Simulation summary

A (010) film of CdHg2Te3 (about 14 Å thick ({110} on the underlying cubic axes), with Se for the outermost Te) was studied in PBEsol, where its E_vac − E_CBM equals 4.8 eV.